DFT results

PBEsol ΔSCF on r2SCAN geometries predicts that a Hf atom (bonded to 5 O at 1.88 to 2.15 Å; bonded to the added O; 3.4 Å into the amorphous HfO2 from the electrode's outer plane) at interstitial O (4.3 Å into the amorphous HfO2 from the electrode's outer plane) in a stack of TiN(001)/a-HfO2/TiN(001) stack with 5.2 extra O atoms per nm² (remark: atoms' shifts narrowly missed their lab check; one small model of the interface; the stack has a lower, rebuilt form; includes a wider rearrangement of the stack; atoms move off their sites; the frozen core made Hf's shifts 21% too large in test molecules) has a ΔBE (Hf 4f, same atom, with defect minus without) of -0.61 eV, a ΔE_B^initial(Hf 4f) vs. the same atom without the defect of -0.71 eV and a final-state (screening) contribution to the Hf 4f binding energy shift relative to the same atom in the defect-free structure of 0.10 eV.
r2SCAN gives an O atom (bonded to 2 Ga and 1 Zn; 2.74 Å from the defect) at an O vacancy holding one H (charge -1; as H on metal; the missing O was bonded to 1 In, 1 Ga and 1 Zn; nearest metals Zn at 1.5 Å, Ga at 2.0 Å, In at 2.8 Å, In at 3.2 Å and Ga at 3.3 Å) in amorphous InGaZnO4 (cooled at 270 K/ps) (remark: not checked against measurements; a learned potential made the glass; it may ionize in a larger cell; metals trap two of the electrons, and in HSE06 such forms are almost never as stable as charge +1; without the cell's charged background, about 0.2 eV higher per unit of positive charge; with the core hole its sign may differ) an initial-state O 1s core-level binding energy shift relative to the O average in the defect-free film of 0.36 eV and an initial-state O 1s core-level binding energy shift relative to the same atom in the defect-free structure of 0.26 eV.
HSE06 gives Cu on the Ga site in β-gallium oxide in C2/m (charge -1, spin 1/2, on the Ga site with 6 O at a mean 2.00 Å, about C1 symmetry, nucleus: O with 3 Ga at 1.83 to 2.01 Å and 1 Cu at 2.25 Å, 2.25 Å from the atom with the most spin) a ¹⁷O principal hyperfine coupling constant (smallest in magnitude) of -2.34 MHz, a ¹⁷O principal hyperfine coupling constant (middle by magnitude) of -2.41 MHz, a ¹⁷O A-tensor eigenvalue of largest magnitude of -10.7 MHz and a core contribution to the ¹⁷O Fermi contact term of 1.69 MHz.
transition-state theory on optB88-vdW//r2SCAN+rVV10 predicts that tetrakis(dimethylamido)hafnium adsorbed on a full inhibitor layer of butanal (bound by butanal + H* → C4H9O*; 3.0 per nm²) on hydroxylated monoclinic ZrO2(-111), with 4.5 bridging OH per nm² (1.33 nm² cell, gas at 10 Pa) (remark: not checked against measurements; with estimated vibrations) has a log10 of the equilibrium site occupancy (fraction of sites) by the intact molecule at 250 °C, neglecting reactions of -6.1.
detailed balance with unit sticking on RPBE//rev-vdW-DF2 predicts that NH3 adsorbed on Al/Rh-terminated RhAl(110) (remark: the same calculation in rev-vdW-DF2 missed its lab check on binding energies) has a base-10 logarithm of the desorption rate constant in s⁻¹ at 200 °C of 11.6, a base-10 logarithm of the desorption rate constant in s⁻¹ at 300 °C of 12.2 and a base-10 logarithm of the desorption rate constant in s⁻¹ at 400 °C of 12.6.
HSE06 (relaxed in HSE06) gives H interstitial in amorphous In-Ga-Zn-O (In:Ga:Zn = 5:1:3) (168-atom sample no. 2, Fermi level at the conduction band minimum, against ½H2) (remark: a learned potential made the glass; not checked against measurements) a formation energy at the most stable site in charge state +1 of -1.63 eV and a defect formation energy at the lowest-energy site (q = -1, only the hydride counted for q = -1) of 0.34 eV.
r2SCAN+rVV10 gives the reaction Al-N + HBr → Al-Br + H-N of one molecule with one Al-N bond in amorphous AlN (at one 1.87 Å bond picked as typical, with the attacked Al bonded to 4 N, and the leaving N to 3 Al at angles of 110° and 114° to the bond) (remark: a learned potential made the glass; other bonds change too; the molecule falls apart with no barrier; the attacked bond doesn't fully break) a ZPE correction to the reaction energy (from the gas-phase molecule and pristine glass) of 0.18 eV.
r2SCAN+rVV10 predicts that the reaction H* → H(g) (desorption of a radical) at a surface Ga atom on otherwise clean GaAs(110) surface (a neighbouring As bears nothing, 1.35 nm² cell) has a length of the Ga-H bond before it breaks of 1.55 Å.
r2SCAN with spin–orbit coupling gives tetragonal Ni2LaGe2 in I4/mmm (r2SCAN structure) a ballistic-limit conductance per cross-sectional area, current crossing the (001) plane of 0.659 ×10¹⁵ S/m², a ballistic-limit conductance per cross-sectional area, current crossing the (100) plane of 0.605 ×10¹⁵ S/m², a ballistic-limit conductance per cross-sectional area, current crossing the (110) plane of 0.592 ×10¹⁵ S/m², a ballistic-limit conductance per cross-sectional area, current crossing the (101) plane of 0.658 ×10¹⁵ S/m² and a ballistic-limit conductance per cross-sectional area, current crossing the (111) plane of 0.629 ×10¹⁵ S/m².
scalar-relativistic CCSD(T) predicts that an isolated pair of neutral Ar and Ta atoms (lowest electronic state found, relative to the separate atoms) (remark: not checked against measurements) has a pair potential V(r) at r = 0.45 Å of 2470.2 eV, a pair potential V(r) at r = 0.5 Å of 1767.0 eV, a pair potential V(r) at r = 0.6 Å of 970.4 eV, a pair potential V(r) at r = 0.7 Å of 575.3 eV, a pair potential V(r) at r = 0.8 Å of 353.1 eV and a pair potential V(r) at r = 0.9 Å of 220.6 eV.
PBEsol predicts that interstitial O at the basal ⟨a⟩ edge dislocation in Ru in P63/mmc (Burgers vector 1/3⟨11-20⟩, line along ⟨1-100⟩, glide plane (0001), one defect per 9.3 Å of line) has a nearest-neighbor distance of O at the dislocation core of 1.96 Å, a Löwdin charge on O at the dislocation core of -0.57 e, a distance from the dislocation core center to the most stable site of 1.8 Å and an excess Voronoi volume of the lowest-energy site, evaluated in the undecorated dislocation core of 6.4 %.
r2SCAN on r2SCAN+rVV10 geometries predicts that a C atom (bonded to 2 O and C) of intact adsorbed CF3COOH on pristine Cu(111) (coverage 1.14 per nm²) has a Q_Bader of C (ground state) of 1.71 e, a q_Bader(C) with the core hole (hole charge included) of 0.46 e and an extra electrons in the adsorbate's Bader volumes with the core hole relative to the ground state (overestimate of charge transfer) of 1.00.
r2SCAN+rVV10 gives Ti-doped t-Hf0.5Zr0.5O2 (P42/nmc, 6.25% Ti on cation sites) (clamped to the polar phase's (001) plane at -2% biaxial strain, in its own lowest orientation, one quasi-random Hf15Zr15Ti2O64 cell) an effective coordination number of O of 3.3 and a mean interatomic distance from O to its bonded neighbors of 2.117 Å.
r2SCAN-D4//ωB97X-D3(BJ) predicts that the gas-phase dissociative electron attachment e⁻ + AlCl3(SMe2) → AlCl2(SMe2)⁻ (as loosely held pieces) + Cl (remark: not checked against measurements) has a 0 K thermochemical threshold energy of 3.75 eV.
transition-state theory with Eckart tunneling on ωB97M-V//ωB97X-D3(BJ) gives the gas-phase reaction Si(CH3)3(NHSi(CH3)3) + Si(OH)(NH2)3 → Si(CH3)3(OSi(NH2)3) + Si(CH3)3(NH2) (second reactant: a molecular model of a silanol on nitride; surface modeled: silicon nitride) (remark: not checked against measurements) a log10(k_∞/cm³ molecule⁻¹ s⁻¹) at 100 °C of -29.6, a log10(k_∞/cm³ molecule⁻¹ s⁻¹) at 200 °C of -27.1, a log10(k_∞/cm³ molecule⁻¹ s⁻¹) at 300 °C of -25.4 and a log10(k_∞/cm³ molecule⁻¹ s⁻¹) at 400 °C of -24.2.
PBEsol on rescaled r2SCAN geometries gives a freestanding 0.67-nm-thick (110)-oriented thin film of cubic rhodium in Fm-3m (5 atomic layers, with 9.8 N atoms/nm² adsorbed in an ordered layer on the top face) (remark: functionals differ widely on its moments) a density of states at the Fermi energy per conductor atom of 1.79 states/(eV atom).